Computed values

Formula, Case, Functional, Remark, "ΔE_VBM (doped minus undoped, host cores aligned) [eV]", Unfolded weight at the valence band edge E_v [%], B contribution to the valence band maximum [%], "Shift of the conduction band minimum on doping, referenced to the host atomic cores [eV]", Band-unfolding weight of the CBM state [%], B-projected weight of the conduction-band edge [%]
Si3Ge (P-4m2) with B on 0.694% of the Si sites (2.5×10²⁰ cm⁻³), "ordered alloy, periodic array of neutral dopants, site beside 4 Si, at the undoped r2SCAN lattice, site symmetry -42m, no spin-orbit coupling", TASK on r2SCAN geometries, "not checked against measurements; another form is close in energy, and other methods may prefer it", 0.037, 99, 0.9, 0.012, 100, 0.0